Computed values

At the PBEsol level, orthorhombic AlGaIn2Sb3As in Pmm2 (remark: doubtful: it includes the strain energy of another functional's geometry) shows an energy of mixing ΔE_mix (reference states: In2GaAlSb4 and In2GaAlAs4, both in space group Pmm2) of 22.01 meV/atom.